Simulation summary

1. monoclinic zirconia in P21/c, pair made of Nb replacing Zr and a Zr vacancy (Nb_Zr–V_Zr), in the lowest form on its migration path: r²SCAN (remark: a rival form or path lies close; not checked against measurements) V_rel (q = -3, EF = VBM) 4.1 Å3, ΔV_rel (q = -3, EF = EC) 3.7 Å3
2. wurtzite aluminum nitride, Ni replacing Al (Ni_Al), net spin 3 μB at charge 0 and 2 μB at charge -1: HSE (-1/0) acceptor level above the valence band 2.21 eV, (-1/0) acceptor level below the conduction band 3.38 eV
3. amorphous phase of In-Ga-Zn-O with 1:3:2 cation stoichiometry, Ga atom (bonded to 5 O; 3.92 Å from the defect) at an O vacancy holding two H (charge 0; as two H on metals; the missing O was bonded to 2 Ga and 1 Zn; nearest metals Ga at 1.9 Å, Ga at 2.0 Å, Zn at 2.2 Å, Ga at 3.1 Å and Ga at 3.2 Å): LAK on r²SCAN geometries (remark: such values missed their lab check; a learned potential made the glass) C_Q(⁷¹Ga) 11.6 MHz
4. HF* → F* + H* on Al-terminated Al3Ta(110): rev-vdW-DF2 (remark: this method missed its lab check) forward activation barrier from the adsorbed reactant 0.11 eV, transition-state energy referenced to the vapor-phase reactant -0.19 eV
5. protonolysis reaction Ir(CH2CHCH2)(CO)3(g) + HI(g) → IrI(CO)3(g) + CH3CHCH2(g): CCSD(T)//ωB97X-D3(BJ) (remark: the same calculation in ωB97M-V missed its lab check on transition metals' reaction enthalpies) enthalpy change of the reaction at 298 K -89.1 kJ/mol
6. gaseous GeFBr⁺, doublet, cation of: bromofluorogermylene: ωB97X-D3(BJ) zero-point energy correction 0.078 eV
7. B substituting for Al at the 180° domain wall on (21-30) in wurtzite AlN, an IDB* with a kink every 2½ cells, whose step moves those kinks, at -2% biaxial strain across the polar axis, charge 0, one defect per 81 Å² of wall: LDA on r²SCAN+rVV10 geometries (remark: not checked against measurements) trapping energy of the defect at the domain wall, positive if attractive 0.287 eV, absolute energy difference between the two domains 0.000 eV
8. CaMgSi2O6 in the amorphous state, reaction Mg-O + H2O → Mg-OH + H-O of one molecule with one Mg-O bond, at one 1.97 Å bond picked as typical, with the attacked Mg bonded to 6 O, and the leaving O to 1 Si, 1 Mg and 1 Ca at angles of 101° and 129° to the bond: r²SCAN+rVV10 (remark: a learned potential made the glass; other bonds change too; the attacked bond doesn't fully break) zero-point vibrational energy (ZPVE) correction to the saddle-point energy relative to the free molecule and the gas-free glass 0.08 eV, ZPVE contribution to the reaction energy ΔEr (w.r.t. the gas-phase reactant and guest-free glass) 0.12 eV
9. Si2=N• dangling bond near the Si4O5N2/Si(001) interface, 4.5 Å into the amorphous Si4O5N2 from interface 2: HSE (remark: one site in one model; shallow levels aren't counted) stable defect charge state q from VBM to CBM of Si -1 e
10. otherwise Cl-terminated Si(001)-(2×1), reaction Cl* + H* → HCl(g) (recombinative desorption) at the two atoms of one dimer (Si-Cl and Si-H), 2.36 nm² cell: HSE06-D3(BJ)//r²SCAN+rVV10 (remark: r2SCAN+rVV10 missed its lab check on barriers; the saddle may be that of another motion) activation energy Ea 2.52 eV, backward barrier from the adsorbed products 0.12 eV, overall kinetic barrier for reaction and desorption (largest cumulative climb between any state and a later one) 2.99 eV
11. a-HfO2 (6.7 OH/nm²), reaction O-H* + Hf(NMe2)4 → O-Hf(NMe2)3* + HNMe2 (Hf(NMe2)4 = tetrakis(dimethylamido)hafnium) at a full inhibitor layer of benzenethiol (bound by PhSH + OH* → C6H5S* + H2O; 4.2 per nm²), 1.19 nm² cell: r²SCAN+rVV10 (remark: not checked against measurements; from a constrained structure, not a true saddle; one patch of a glass that a learned potential made) transition-state energy relative to the separated reactants 2.27 eV, surface reaction barrier starting from the adsorbed state 3.02 eV, ΔETS, inhibited minus uninhibited surface, each at its best site 4.33 eV
12. gas-phase reaction GaH2(NEtMe) → GaH2(NHMe) + C2H4: transition-state theory on CCSD(T)//PBE0-D3(BJ) (remark: not checked against measurements) base-10 logarithm of the high-pressure limiting rate constant (in s⁻¹) at 200 °C -20.3, base-10 logarithm of the high-pressure limiting rate constant (in s⁻¹) at 300 °C -14.4, base-10 logarithm of the high-pressure limiting rate constant (in s⁻¹) at 400 °C -10.3